DFT results

Compound  Case  Functional  Remark  Result
H_fcc/Ru(0001) at θ_H = 1  Ru atom (in a molecule with no bond to the surface; bonded to 10 C) of intact adsorbed Ru(EtCp)2, surface concentration Γ = 0.99 nm⁻²  RPBE ΔSCF on r2SCAN+rVV10 geometries  its lab check passed, but had no case like this; a charge-transfer final state, so the main line may lie higher; less sure for a transition metal in a compound  Ru 3d5/2 binding energy (referenced to the Fermi level, calibrated to one measured line) 279.91 eV; Ru 3d5/2 CLS relative to the substrate component -0.08 eV
unsupported (112) nanosheet comprising 8 cationic layers of t-HfO₂ (P42/nmc)  reference cell for hkl: 3.6 × 3.6 × 5.2 Å, O → NH substitutions per face: 3 per 36 Å²  r2SCAN on r2SCAN+rVV10 geometries  not checked against measurements; the bare film is only metastable  E(products) − E(reactants) per O replaced by NH when the bare slab reacts with NH₃ and liberates H₂O 0.816 eV
coherent, periodic (110) multilayer of perovskite-phase SrTiO₃ and SrZrO₃  3/1 stacking of cation planes, fully relaxed cell, P21 symmetry, pseudocubic setting a ≤ b  PBEsol  not checked against measurements; the cell is polar, so this may be a frozen ferroelectric's response; omits the quantum motion that keeps real SrTiO3 non-polar  point-charge polarization with formal ionic charges 16.6 μC cm⁻²
O-deficient site (V_O) with added F close to the a-Al₂O₃/a-SiO₂ interface  0.5 Å into the a-Al₂O₃ from interface 2  HSE06  one site in one model  integrated spin density in charge state -1 0.00 μB; nearest-neighbor distance of the F atom, to Al, charge state -1 1.748 Å; intrinsic atomic orbital (IAO) partial charge of F in charge state -1 -0.49 e
water attack on cluster-modeled SiGe (Si(GeH₃)(OH)₂-GeH₃) with Si-Ge bond rupture in aqueous solution  associative pathway in pure water, 3 extra explicit H2O  ωB97M-V/C-PCM//B3LYP-D4  this method missed its lab check; ωB97M-V's barriers for Ge and SiGe are far above those from measured etch rates  log10 of the per-bond transition state theory rate in s⁻¹ at 25 °C in pure H2O -0.8
amorphous In-Ga-Zn oxide (In:Ga:Zn = 2:1:3)  In atom (bonded to 6 O; 3.97 Å from the defect) at interstitial H (charge -1; as H on metal; nearest metals Zn at 1.7 Å, Ga at 1.8 Å, In at 2.6 Å, Ga at 3.0 Å and Zn at 3.0 Å)  HSE06 on r2SCAN geometries  such values missed their lab check, which had only other elements; a learned potential made the glass; usually not the lowest form at this charge; the sign means little, as η is near 1  ¹¹⁵In quadrupolar coupling constant C_Q 143 MHz
clean AlN(0001)-2×2 with Al adatoms  reaction NH2N(CH3)2(g) → NH2* + N(CH3)2* (dissociative adsorption; NH2 goes to the Al rest atom and N(CH3)2 to the Al adatom) at an adatom and the nearest rest atom (bare Al and bare Al), 1.00 nm² cell  HSE06-D3(BJ)//r2SCAN+rVV10  r2SCAN+rVV10 missed its lab check on barriers  E(TS) − E(adsorbed reactants) 0.72 eV; transition-state energy relative to the separated reactants -1.15 eV; ΔE‡_rev 3.55 eV
α-aluminum oxide  yttrium–hydrogen defect pair (Y_Al–Hᵢ), most stable configuration of each charge state  HSE06  not checked against measurements  ΔE_form at ε_vol = -1.5% (hydrostatic), q = +1, EF at VBM 388 meV; ΔE_form at ε_vol = +1.5% (hydrostatic), q = +1, EF at VBM -381 meV; change in defect formation energy at -2% biaxial strain in the (001) plane for charge state +1, with the Fermi level at the VBM 1011 meV; change in defect formation energy at +2% biaxial strain in the (001) plane for charge state +1, with the Fermi level at the VBM -767 meV; strain-induced shift in formation energy for the lowest-energy defect orientation, uniaxial stress along [100], -1% strain, q = +1, EF = E_VBM 146 meV; strain-induced shift in formation energy for the lowest-energy defect orientation, uniaxial stress along [100], +1% strain, q = +1, EF = E_VBM -162 meV